Simulation summary

At the HSE06 with spin-orbit coupling where it matters, at 300 K level, wurtsalt ZrZnN2 [#156] shows a density-of-states mass of the electrons in HSE06 of 8.54 mₑ.
According to r²SCAN's bands fitted to HSE06's (with spin-orbit coupling), SnIn4ZnRu2 [#84] (temperature: 600, bands: hse06, carriers: holes, doping: 19) has a band gap of the bands used, in HSE06 with spin-orbit coupling of 0.50 eV.
At the DFT-r2SCAN level, ZnBeLi2As2 [#122] shows a volume of 15.7 Å³ per atom.
According to AMSET without the carriers' screening of phonons (r²SCAN's bands fitted to HSE06's, with spin-orbit coupling), Si2TeS [P1] (temperature: 900, bands: hse06, carriers: holes, doping: 19) has a share of polar phonons in the pure crystal's scattering of holes at 900 K of 84 %, a rate at which polar phonons scatter holes in the pure crystal at 900 K of 159.8 per ps and a Seebeck coefficient with 10¹⁹ holes per cm³ at 900 K by AMSET of 545 μV/K.
According to phonons alone in r²SCAN, at 300 K, CdTi5B8 [#187] has a mean free path of electrons at 300 K in r2SCAN of 19.0 nm.
According to DFT-r2SCAN, Sc2TmLaO6 (211) [#26] has a surface energy of 1.32 J/m².
According to DFT-r2SCAN, Ti2GaNi4Li5O12 [#5] has a calculated band gap of 2.56 eV.
According to DFT-r2SCAN, Nb2TiZrO6N2 [#2] has an electronic permittivity by r2SCAN of 6.28.
According to r²SCAN+rVV10, the (111) surface of ZrRuTe [F-43m] (remark: may be polar) has a surface energy of 1.82 J/m².
According to Boltzmann equation in PET-MAD, on a structure that the potential relaxed and DFT didn't, WLa6O12 [#148] (temperature: 300) has a mean lattice thermal conductivity at 300 K by the Boltzmann equation in a learned potential of 2.90 W/(m K), a lattice thermal conductivity in its best direction at 300 K by the Boltzmann equation in a learned potential of 3.37 W/(m K), a lattice thermal conductivity in its worst direction at 300 K by the Boltzmann equation in a learned potential of 2.67 W/(m K), a ratio of the best direction's lattice thermal conductivity to the worst's at 300 K by the Boltzmann equation in a learned potential of 1.26, a mean lattice thermal conductivity with one isotope of each element at 300 K by the Boltzmann equation in a learned potential of 2.90 W/(m K) and a mean width of the phonons, as a share of their frequency, at 300 K by the Boltzmann equation in a learned potential of 3.40 %.
At the r²SCAN+U level, AlFeF5 [#12] shows a bulk modulus of 79 GPa.
According to r²SCAN, from the optical spectrum, AlInLi2 [#166] has a plasma energy of the free electrons of 2.60 eV.
At the r²SCAN, intrinsic part, bands filled at 300 K level, W2Ta [#139] shows a spin Hall conductivity in r2SCAN with the spin along its own flow of 13 ħ/e S/cm and a spin Hall conductivity in r2SCAN of -683 ħ/e S/cm.
At the r²SCAN+rVV10 level, K2Cd3Te4 [Pnma] shows a volume of 34.6 Å³ per atom.
According to r²SCAN+rVV10, Bi2Sb (10-10) [#164] has a surface energy of 0.49 J/m².
According to DFT-r2SCAN, SnHfO4 [#13] has a calculated least direct gap of 4.19 eV.